DFT results

With PET-MAD-S 1.6 (machine-learned potential), we obtain for KYPt2P2 (space group Pmm2) a volume of 21 A^3/atom.